DFT results

BaAl2S2Se2 [Cccm] | LDA | formation energy per atom -1.45 eV atom⁻¹
MgCdZn$_{3}$Se$_{5}$ [#44] | r2SCAN | formation energy per atom -0.94 eV atom⁻¹
HfTi$_{2}$N [#65] | r²SCAN-L | formation energy per atom -1.08 eV atom⁻¹
In2GaAlAs4 [I-4] | PET-OMat-S+D3(BJ) (machine-learned potential) | formation energy per atom -0.25 eV atom⁻¹
V$_{2}$Pt$_{3}$ [#139] | PBEsol | formation energy per atom -0.57 eV atom⁻¹
Ca$_{2}$PtGaN [#123] | RPA@r²SCAN | formation energy per atom -0.46 eV atom⁻¹
SrLa$_{2}$S$_{2}$F$_{4}$ [#139] | r2SCAN | formation energy per atom -3.73 eV atom⁻¹
GaAl2As2Bi [I-4m2] | PBEsol | formation energy per atom -0.16 eV atom⁻¹
PbSi$_{3}$CGe$_{3}$ [#160] | MS-PBEl (remark: doubtful: it includes the strain energy of another functional's geometry) | formation energy per atom 0.32 eV atom⁻¹
HgZnGe2Bi4 [I-4] | PBEsol | formation energy per atom 0.19 eV atom⁻¹
Mo$_{3}$Ge [#123] | LDA (remark: doubtful: it includes the strain energy of another functional's geometry) | formation energy per atom 0.11 eV atom⁻¹ [expt.: Mo3Ge (Pm-3n): formation enthalpy = -21 kJ/mol]
AgLaCu [#129] | r2SCAN | formation energy per atom -0.13 eV atom⁻¹